First-principles data

With r²SCAN, we obtain for an O atom (bonded to 1 In and 2 Ga; 2.43 Å from the defect) at an O vacancy (charge +2; the missing O was bonded to 1 In, 1 Ga and 1 Zn; nearest metals In at 2.1 Å, Ga at 2.1 Å, Zn at 2.4 Å, In at 3.2 Å and Ga at 3.3 Å) in amorphous 3:1:1 indium-gallium-zinc oxide (remark: such values missed their lab check; a learned potential made the glass) a quadrupole coupling C_Q of ¹⁷O of 5.61 MHz and a field-gradient asymmetry η of 0.53.